With HSE06 hybrid DFT, we obtain for monoclinic ZnSnP<sub>2</sub> (No. 5) a calculated lowest direct bandgap of 1.29 eV and a calculated E<sub>gap</sub> with SO coupling of 1.17 eV. Experiment gives ZnSnP2 (chalcopyrite, I-42d) a band gap of 1.45 eV and a band gap of 1.66 eV (at Γ). With the study of doping limits (r2SCAN, against HSE06's band edges), we obtain for CuAu-ordered CuAlS<sub>2</sub> a Fermi-level limit for hole doping, measured upward from the top of the valence band of -0.33 eV and an E<sub>C</sub> − E<sub>F</sub> at the n-type doping limit of 1.25 eV. With HSE06 hybrid DFT, we obtain for rhombohedral LaYI<sub>2</sub>Cl<sub>4</sub> (No. 155) a calculated bandgap energy of 4.58 eV. Calculations on orthorhombic Cu<sub>2</sub>SeS (No. 33) with r2SCAN meta-GGA yield a net spin moment of 0.00 Bohr magnetons per atom.